Computed values

ZnThN2 (space group R-3m), temperature: 300; r²SCAN; κ_L along the highest-κ direction at 300 K (r2SCAN, BTE): 24.26 W/(m·K); lowest principal lattice thermal conductivity at 300 K from the phonon Boltzmann equation with r2SCAN force constants: 21.08 W/(m·K); max/min LTC anisotropy at 300 K (DFT-r2SCAN + BTE): 1.15; isotropic average of the lattice thermal conductivity tensor at 300 K without isotopic disorder (phonon Boltzmann equation, r2SCAN meta-GGA): 22.56 W/(m·K); mean relative phonon linewidth at 300 K (BTE, r2SCAN): 1.5 %; relative coherence contribution to the lattice thermal conductivity at 300 K (BTE, r2SCAN): 1 %
BLi3O8P2 (space group P-1, triclinic); r²SCAN; κ_L along the highest-κ direction at 300 K (r2SCAN, BTE): 4.47 W/(m·K); κ-weighted median phonon MFP (r2SCAN, BTE, 300 K): 19.4 nm; isotropic average of the lattice thermal conductivity tensor at 300 K without isotopic disorder (phonon Boltzmann equation, r2SCAN meta-GGA): 3.43 W/(m·K); τ_4ph⁻¹/τ_tot⁻¹ for heat-carrying modes (r2SCAN-BTE, T = 300 K): 12 %
AcO2PrTe (space group Pmmn, orthorhombic); r²SCAN; κ_L along the highest-κ direction at 300 K (r2SCAN, BTE): 8.73 W/(m·K); κ-weighted median phonon MFP (r2SCAN, BTE, 300 K): 23.4 nm; isotropic average of the lattice thermal conductivity tensor at 300 K without isotopic disorder (phonon Boltzmann equation, r2SCAN meta-GGA): 5.61 W/(m·K); τ_4ph⁻¹/τ_tot⁻¹ for heat-carrying modes (r2SCAN-BTE, T = 300 K): 12 %
copper titanium sulfide (Cu4TiS4) (space group I-42m, tetragonal); r²SCAN; κ_L along the highest-κ direction at 300 K (r2SCAN, BTE): 3.99 W/(m·K); κ-weighted median phonon MFP (r2SCAN, BTE, 300 K): 70.5 nm; isotropic average of the lattice thermal conductivity tensor at 300 K without isotopic disorder (phonon Boltzmann equation, r2SCAN meta-GGA): 3.69 W/(m·K); τ_4ph⁻¹/τ_tot⁻¹ for heat-carrying modes (r2SCAN-BTE, T = 300 K): 13 %
zirconium tin oxide (ZrSn2O6) (space group Pnnm, orthorhombic), temperature: 300, grain: 20; r²SCAN; κ_L along the highest-κ direction at 300 K (r2SCAN, BTE): 36.86 W/(m·K); isotropic average of the lattice thermal conductivity tensor at 300 K without isotopic disorder (phonon Boltzmann equation, r2SCAN meta-GGA): 27.36 W/(m·K); τ_4ph⁻¹/τ_tot⁻¹ for heat-carrying modes (r2SCAN-BTE, T = 300 K): 4 %; κ-weighted median phonon MFP (r2SCAN, BTE, 300 K): 65.1 nm
half-Heusler GeNiTi, temperature: 300; r²SCAN; κ_L along the highest-κ direction at 300 K (r2SCAN, BTE): 26.03 W/(m·K); lowest principal lattice thermal conductivity at 300 K from the phonon Boltzmann equation with r2SCAN force constants: 26.03 W/(m·K); max/min LTC anisotropy at 300 K (DFT-r2SCAN + BTE): 1.00; isotropic average of the lattice thermal conductivity tensor at 300 K without isotopic disorder (phonon Boltzmann equation, r2SCAN meta-GGA): 30.01 W/(m·K); mean relative phonon linewidth at 300 K (BTE, r2SCAN): 0.3 %; relative coherence contribution to the lattice thermal conductivity at 300 K (BTE, r2SCAN): 0.0 %
cotunnite-type SrCl2 (space group Pnma), temperature: 300; r2SCAN+rVV10; κ_L along the highest-κ direction at 300 K (r2SCAN, BTE): 1.00 W/(m·K); lowest principal lattice thermal conductivity at 300 K from the phonon Boltzmann equation with r2SCAN force constants: 0.94 W/(m·K); max/min LTC anisotropy at 300 K (DFT-r2SCAN + BTE): 1.07; isotropic average of the lattice thermal conductivity tensor at 300 K without isotopic disorder (phonon Boltzmann equation, r2SCAN meta-GGA): 0.98 W/(m·K); mean fractional phonon linewidth ⟨Γ/ω⟩ at T = 300 K from vdW-corrected r²SCAN: 5.4 %; coherence fraction κ_C/(κ_P + κ_C) at 300 K in vdW-corrected r2SCAN: 26 %
lithium rhodium fluoride (LiRhF4) (space group Cmmm, orthorhombic), temperature: 300; r²SCAN; κ_L along the highest-κ direction at 300 K (r2SCAN, BTE): 23.77 W/(m·K); r2SCAN phonon thermal conductivity κ_ph in the direction of poorest heat conduction at 300 K: 2.17 W/(m·K); r2SCAN anisotropy ratio (max/min) of the lattice thermal conductivity κ_L at 300 K: 11.0; isotropic average of the lattice thermal conductivity tensor at 300 K without isotopic disorder (phonon Boltzmann equation, r2SCAN meta-GGA): 11.49 W/(m·K); r2SCAN average phonon linewidth-to-frequency ratio at 300 K: 3.3 %; relative coherence contribution to the lattice thermal conductivity at 300 K (BTE, r2SCAN): 2 %